{"formula": "Mo3Ge4Si2", "sg": "C2/m, No. 12", "case": "Ga-on-Ge substitution (next to 3 Ge, 5 Mo and 2 Si), 1-in-12 replacement", "xc": "r²SCAN", "cell parameter a [Å]": 8.724, "b [Å]": 3.272, "c lattice constant [Å]": 9.846, "average of the 10 shortest interatomic distances from the doping site [Å]": 2.701, "relative variation of the volume per atom [%]": 0.005}
{"formula": "Rb2Ag2HfS4", "sg": "C222, No. 21", "case": "Sr-on-Rb substitution, 1-in-8 replacement", "xc": "HISS", "remark": "doubtful: this method may have relaxed the cell to another structure than the given one", "calculated largest gap near EF [eV]": 2.893}
{"formula": "uranium monosilicide (010)", "sg": "Pnma, No. 62", "case": "t_film = 7.0 Å", "xc": "BEEF-vdW", "magnetic moment [μ_B/atom]": 0.82}
{"formula": "Ba2CuZn (110)", "sg": "Amm2, No. 38", "case": "t_film = 9.8 Å", "xc": "v2-sregTM", "calculated band-gap energy [eV]": 0.00}